Computed values

Q: What does DFT-PBEsol give for Al3Sc (space group Pm-3m) (L12 structure, under a constant hydrostatic pressure of 8 GPa, in tension along [100], other stresses relaxed, stress and strain counted from the hydrostatic state)?
A: The true tensile stress at 1% strain is 2.19 GPa, the true tensile stress at 2.5% strain is 5.34 GPa, the true tensile stress at 5% strain is 10.1 GPa, the true tensile stress at 7.5% strain is 14.0 GPa, the true tensile stress at 10% strain is 17.2 GPa and the true tensile stress at 12.5% strain is 19.0 GPa.

Task: estimate the RPBE result for V2AlC (space group P6_3/mmc) (MAX-phase structure, in tension along [10-10], other stresses relaxed).
Answer: true tensile stress at 15% strain 25.5 GPa, true tensile stress at 17.5% strain 26.5 GPa, true tensile stress at 20% strain 27.1 GPa, true tensile stress at 22.5% strain 27.6 GPa, true tensile stress at 25% strain 27.9 GPa and true tensile stress at 27.5% strain 27.9 GPa

Q: What does RPBE give for AlSb (space group F-43m) (in tension along [100], other stresses relaxed)?
A: The true tensile stress at 1% strain is 0.56 GPa, the true tensile stress at 2.5% strain is 1.40 GPa, the true tensile stress at 5% strain is 2.87 GPa, the true tensile stress at 7.5% strain is 4.39 GPa, the true tensile stress at 10% strain is 5.91 GPa and the true tensile stress at 12.5% strain is 7.42 GPa.

Task: estimate the RPBE result for PtSi (space group Pnma) (MnP-type structure, axes b < a < c, in tension along [010], other stresses relaxed) (remark: in r2SCAN the structure is unstable, or nearly so, even before it's strained).
Answer: true tensile stress at 15% strain 16.1 GPa, true tensile stress at 16.2% strain 15.8 GPa and true tensile stress at 17.5% strain 14.2 GPa

Q: What does RPBE give for CoSi (space group P2_13) (B20 structure, in tension along [100], other stresses relaxed)?
A: The true tensile stress at 15% strain is 18.4 GPa, the true tensile stress at 17.5% strain is 19.5 GPa, the true tensile stress at 20% strain is 20.5 GPa, the true tensile stress at 22.5% strain is 21.1 GPa, the true tensile stress at 25% strain is 21.3 GPa and the true tensile stress at 27.5% strain is 21.1 GPa.

Q: What does RPBE give for an ordered alloy with Ir substituting for 1 of 16 W atoms in W (space group Im-3m) (neutral W15Ir cell of symmetry Pm-3m, in tension along [100], other stresses relaxed)?
A: The true tensile stress at 1% strain is 3.34 GPa, the true tensile stress at 2.5% strain is 7.84 GPa, the true tensile stress at 5% strain is 13.9 GPa, the true tensile stress at 7.5% strain is 18.3 GPa, the true tensile stress at 10% strain is 20.8 GPa and the true tensile stress at 12.5% strain is 21.3 GPa.

Task: estimate the RPBE result for an ordered alloy with Mg substituting for 1 of 16 Ru atoms in Ru (space group P6_3/mmc) (neutral Ru15Mg cell of symmetry P-6m2, in tension along [0001], other stresses relaxed).
Answer: true tensile stress at 1% strain 4.14 GPa, true tensile stress at 2.5% strain 9.81 GPa, true tensile stress at 5% strain 17.8 GPa, true tensile stress at 7.5% strain 23.3 GPa, true tensile stress at 10% strain 26.4 GPa and true tensile stress at 12.5% strain 27.6 GPa

Q: What does DFT-r2SCAN give for Pt (space group Fm-3m) (in tension along [100], other stresses relaxed) (remark: a lower, probably false magnetic state was set aside; sensitive to the electronic smearing; past the first instability in r2SCAN)?
A: The true tensile stress at 37.5% strain is 28.0 GPa and the true tensile stress at 40% strain is 27.6 GPa.

Task: estimate the DFT-r2SCAN result for Si3N4 (space group P31c) (α-Si3N4-type structure, in tension along [0001], other stresses relaxed).
Answer: true tensile stress at 15% strain 48.5 GPa, true tensile stress at 17.5% strain 53.3 GPa, true tensile stress at 20% strain 57.2 GPa, true tensile stress at 22.5% strain 60.2 GPa, true tensile stress at 25% strain 61.6 GPa and true tensile stress at 27.5% strain 61.0 GPa

Q: What does DFT-PBEsol give for Si (space group P6_3/mmc) (hexagonal-diamond structure, in tension along [2-1-10], other stresses relaxed)?
A: The true tensile stress at 21.2% strain is 16.7 GPa.

Task: estimate the DFT-PBEsol result for an ordered alloy with Ta on 1 of 16 Cu sites in Cu (space group Fm-3m) (neutral Cu15Ta cell of symmetry Im-3m, in tension along [110], other stresses relaxed).
Answer: true tensile stress at 10% strain 2.85 GPa

Q: What does DFT-r2SCAN give for Pd2Si (space group P-62m) (Fe2P-type structure, in tension along [10-10], other stresses relaxed) (remark: past the first instability in r2SCAN)?
A: The true tensile stress at 35% strain is 12.6 GPa, the true tensile stress at 37.5% strain is 13.0 GPa, the true tensile stress at 40% strain is 13.4 GPa, the true tensile stress at 42.5% strain is 13.8 GPa, the true tensile stress at 45% strain is 14.3 GPa and the true tensile stress at 47.5% strain is 14.8 GPa.

Task: estimate the DFT-r2SCAN result for CdS (space group P6_3mc) (wurtzite structure, in tension along [0001], other stresses relaxed).
Answer: true tensile stress at 15% strain 10.3 GPa, true tensile stress at 16.9% strain 10.7 GPa, true tensile stress at 17.5% strain 10.7 GPa, true tensile stress at 18.1% strain 10.6 GPa, true tensile stress at 18.8% strain 10.3 GPa and true tensile stress at 20% strain 9.29 GPa

Task: estimate the DFT-PBEsol result for TiSi2 (space group P6_222) (C40 structure, in tension along [0001], other stresses relaxed) (remark: past the first instability in r2SCAN).
Answer: true tensile stress at 12.5% strain 32.1 GPa, true tensile stress at 15% strain 34.5 GPa, true tensile stress at 17.5% strain 35.9 GPa, true tensile stress at 20% strain 36.2 GPa, true tensile stress at 22.5% strain 35.7 GPa and true tensile stress at 25% strain 34.1 GPa

Q: What does rev-vdW-DF2 give for P (space group Cmce) (black-phosphorus-type structure, axes a < c < b, in tension along [100], other stresses relaxed) (remark: past the first instability in r2SCAN+rVV10)?
A: The true tensile stress at 22.5% strain is 17.4 GPa, the true tensile stress at 23.6% strain is 17.5 GPa, the true tensile stress at 25% strain is 17.3 GPa, the true tensile stress at 27.5% strain is 17.2 GPa and the true tensile stress at 30% strain is 16.8 GPa.